Computed values

[HSE06 (relaxed in HSE06)] one N atom replacing one O atom in amorphous Ga-Zn oxide (Ga:Zn atomic ratio 2:1), in place of an O atom that had three Ga nearest neighbors at 1.84, 1.86 and 1.87 Å (remark: a learned potential made the glass; not checked against measurements, and a related check on crystals missed; one site in one model): (+1/0) level's depth below the conduction band minimum = 1.52 eV, (0/−1) level's depth below the conduction band minimum = 1.71 eV, (+1/−1) level relative to the valence band maximum = 1.73 eV, (+1/0) level relative to the valence band maximum = 1.83 eV, (0/−1) level relative to the valence band maximum = 1.64 eV
[a collision-limit estimate on PBE0-D3(BJ)] gas-phase reaction IrCp(cod) → Ir(cod) + Cp, cod: 1,5-cyclooctadiene (remark: not checked against measurements): upper bound on log10(k∞/s⁻¹) at 200 °C = -30.9, upper bound on log10(k∞/s⁻¹) at 300 °C = -21.9, upper bound on log10(k∞/s⁻¹) at 400 °C = -15.6